crystal, symmetry, case, method, result, measured
InAl2F9, P4/mmm, at 3 GPa, mBJ, effective mass of electrons 0.79 m_0, -
Ti3Mo3Ge5, Cm, -, DFT (LDA), V/N 17.4 Å^3/atom, -
HfTi₃O₈, #65, biaxially strained by -1.5% in the (100) plane, DFT-r2SCAN, hole conductivity effective mass (directional harmonic mean) 2.335 m_0; energy relative to the unstrained structure 9.799 meV per atom; average in-plane stress (σ_xx + σ_yy)/2 (tensile > 0) -9.576 GPa, -
Na₂Li₂TeSe, #160, -, DFT (LDA), C13 20.46 GPa; C33 46.30 GPa; C44 15.13 GPa, -
cadmoselite (CdSe), -, biaxially strained by -0.8% in the (112̄0) plane, bond-order (force field), min. optical phonon freq. at Γ (imag. as negative) 59.94 cm^-1, -
TlCl, #225, [110]–[001] shear strain: +0.75%, DFT-PBE, one-third of the trace of the high-frequency dielectric tensor 4.081; min. optical phonon freq. at Γ (imag. as negative) 62.93 cm^-1, unstrained TlCl (Pm-3m): electronic permittivity = 5.1 (square of refractive index)
Co2NiSi6, P-3m1, -3.6% biaxial strain in the (0001) plane, DFT-PBE, V/N 12.5 Å^3/atom, -
SnGeO4, P21/c, "+1% biaxial strain in the (001) plane, other dimensions held", DFT-PBE, mean NN distance 1.944 Å; shortest Ge–neighbor distance in the first coordination shell 1.900 Å; maximum first-shell Ge–neighbour separation r_max 2.012 Å, -